DFT results

GGA-PBEsol gives the Ni-decorated Σ5(001) twist GB in fcc-Rh (substituted for Rh, areal solute concentration 2.77 atoms/nm²) (remark: the functionals differ on the solute's moment) a local magnetic moment on the Ni solute of 0.00 μB.